Boltzmann transport at a constant relaxation time (r²SCAN's bands fitted to HSE06's, without spin-orbit coupling) predicts that La3Au3Bi2Sb2 [I213, cubic] (temperature: 900, bands: hse06, doping: 20) has a Seebeck coefficient at 900 K and an electron concentration of 10²⁰ cm⁻³ in the constant relaxation time approximation of -242 μV/K, a transport effective mass of electrons for n = 10²⁰ cm⁻³ at 900 K of 0.37 m_e, a complexity factor (n-type, 10²⁰ carriers/cm³, 900 K) of 4.4, a maximum n-type power factor at 900 K (τ = 10 fs) of 53.5 μW/(cm K²), a peak thermoelectric power factor (PF) for electrons along the most favorable axis at 900 K with a constant relaxation time of 10 fs of 53.5 μW/(cm K²) and a ratio of the maximum n-type power factor along the best axis to the worst-axis power factor at the same carrier concentration and 900 K of 1.0.